1. LiY2Zn8In (Pmmm, orthorhombic): PET-MAD-S 1.6 (machine-learned potential) volume 18.0 Å³ per atom
2. PtPd2 (P-3m1, trigonal): MACE-MPA-0 (machine-learned potential) formation energy -0.02 eV per atom
3. brookite TiO2 (Pbca), +1% biaxial strain in the (001) plane: Buckingham (force field) energy relative to the unstrained cell 1.910 meV/atom, mean in-plane stress, positive in tension 2.875 GPa
4. ordered LaTa0.5Nb0.5O4 (P2, monoclinic): DFT (PBEsol) lattice constant a 5.291 Å, lattice constant b 5.665 Å, lattice constant c 5.456 Å, density 6.950 g/cm³, mean distance to the nearest neighbour 2.000 Å, β of the conventional cell 96.81 °
5. Si2CGe (P3m1, trigonal), at a pressure of 6 GPa: DFT (PBEsol) change in volume -5.325 %
6. ZnGeSe2 (R-3m): PET-MAD-S 1.6 (machine-learned potential) (remark: without LO-TO splitting) highest zone-center phonon 198 cm⁻¹
7. In4GaScN6 (Cm): DFT (r2SCAN) volume 14.7 Å³ per atom
8. MgHgS2 (R3m): PBE+D3 electron effective mass 0.12 electron masses